Crystal	Symmetry	Theory	Result
Sc6Ge	No. 12	PET-OMat, harmonic, on a structure that the potential relaxed and DFT didn't	frequency of the softest zone-centre optic mode with a machine-learning interatomic potential (negative when imaginary) 59 cm⁻¹; MLIP highest zone-center phonon frequency without the non-analytical correction 238 cm⁻¹; lowest phonon frequency at cell-doubling wavevectors from a machine-learning potential (negative if imaginary) 32 cm⁻¹; largest imaginary phonon frequency from a machine-learning potential (given as negative, 0 if none) 0 cm⁻¹; highest phonon wavenumber calculated with a machine-learning force field 238 cm⁻¹; average vibrational frequency calculated with a machine-learned force field 157 cm⁻¹
Pt2K4Rb5C4I5	No. 12	r²SCAN+rVV10	atomic volume 36.7 Å3/atom
PbGe3TeSe3	No. 221	r²SCAN+rVV10	E_f -0.19 eV/atom
VLa2Te5	No. 6	r²SCAN+rVV10	density ρ 6.57 g/cm³; decomposition energy ΔEd (compound minus competing phases) 74 meV per atom; E_coh 4.55 eV/atom; total density of states (TDOS) at EF 0.30 per eV per atom
InTbSiO5	No. 2	r²SCAN+rVV10	atomic volume 12.3 Å3/atom
CrSi3	No. 11	r2SCAN	atomic volume 13.8 Å3/atom
Mn5Sc2	No. 5	r2SCAN	atomic volume 16.5 Å3/atom
Ag3Ru2As5	No. 14	r²SCAN+rVV10	density ρ 8.55 g/cm³; decomposition energy ΔEd (compound minus competing phases) 45 meV per atom; E_coh 4.06 eV/atom; total density of states (TDOS) at EF 0.12 per eV per atom
PtRh3Te8	P-3m1	r2SCAN	E_f -0.45 eV/atom
IrSiO4	No. 4	r2SCAN	density ρ 6.99 g/cm³; decomposition energy ΔEd (compound minus competing phases) 92 meV per atom; E_coh 5.75 eV/atom; total density of states (TDOS) at EF 0.25 per eV per atom
SbOF	P21/m	r²SCAN+rVV10	density ρ 5.13 g/cm³; E_coh 4.10 eV/atom
FeScSe3	Fmm2	r²SCAN+rVV10	magnetic moment 0.00 μB per atom